First-principles data

Crystal, Symmetry, Functional, Remark, Bulk elastic modulus [GPa]
trigonal CdHgZnS3, "P3m1, No. 156", DFT-PBEsol, -, 65
BaLi4GeSi2, P4/mmm, SevenNet-0 (machine-learned potential), doubtful: it relaxed to a cell whose proportions differ from the given one's by over 8%, 25
orthorhombic InAl3NAs3, "Pmm2, No. 25", BEEF-vdW, -, 74
tetragonal Hf2FePtSb2, "I-42d, No. 122", MACE-MPA-0 (machine-learned potential), -, 139
monoclinic La3Ru2Sn3, "C2/m, No. 12", DFT-r2SCAN, -, 69
Nb3Si2, P4/mbm, SG4, -, 208
monoclinic YSeS, "Cm, No. 8", DFT-PBEsol, -, 69
orthorhombic Ba4SrCaN2Bi2, "Cmmm, No. 65", DFT-PBEsol, -, 43
tetragonal RhAu8, "I4/mmm, No. 139", PET-OMat-S (machine-learned potential), -, 145
Rh5Cu4, I4/mmm, MACE-MPA-0 (machine-learned potential), -, 182
tetragonal YTi2Ir2, "I4/mmm, No. 139", PET-OMat-S (machine-learned potential), -, 144
tetragonal Cu2HgSiSe4, "I-42m, No. 121", vdW-DF2, -, 45
cubic VRuCoGa, "F-43m, No. 216", SevenNet-l3i5 (machine-learned potential), -, 216
trigonal Y2Pt3PdZn2, "P3m1, No. 156", DFT-r2SCAN, -, 129
tetragonal TaTi5Pt2, "P-4m2, No. 115", DFT-r2SCAN, -, 182
tetragonal ReNi4Pd2Zn, "P-4m2, No. 115", MACE-MPA-0 (machine-learned potential), -, 187